| crystal | system | functional | remark | effective coordination number (ECoN) of cation layer 1, counted from the surface (average of the two surfaces) | effective coordination number (ECoN) of cation layer 2, counted from the surface (average of the two surfaces) | effective coordination number (ECoN) of cation layer 3, counted from the surface (average of the two surfaces) |
|---|---|---|---|---|---|---|
| substrate-free cubic CeO2 film (Fm-3m fluorite phase, (100) orientation, 6 cation layers) | +2% in-plane biaxial strain, unpassivated | r2SCAN+rVV10 | not checked against measurements | 5.1 | 7.4 | 7.8 |